Computed values

r²SCAN-L run on KCd2Hg2As3 in R-3m, rhombohedral (remark: doubtful: it includes the strain energy of another functional's geometry) finished: formation energy from the elements = -0.18 eV/atom
MACE-MPA-0 (machine-learned potential) run on MgBi2O6 in P-31m finished: formation energy from the elements = -1.32 eV/atom
SCAN run on ordered Cd0.2Zn0.8S0.6Te0.4 in Imm2, orthorhombic (remark: doubtful: it includes the strain energy of another functional's geometry) finished: formation energy from the elements = -0.68 eV/atom
r2SCAN run on AgPbSeF in P4/nmm, tetragonal finished: formation energy from the elements = -1.18 eV/atom
MACE-MPA-0 (machine-learned potential) run on Zr4ZnCdS in P-1, triclinic finished: formation energy from the elements = -0.53 eV/atom
PBEsol run on CoAgRu6 in P2/m, monoclinic finished: formation energy from the elements = 0.27 eV/atom
HSE06 run on Y3Pd2Al in P4/mmm, tetragonal (remark: doubtful: it includes the strain energy of another functional's geometry) finished: formation energy from the elements = -0.85 eV/atom
AM05 run on TaRh3Co3Al in Amm2, orthorhombic (remark: doubtful: it includes the strain energy of another functional's geometry) finished: formation energy from the elements = -0.30 eV/atom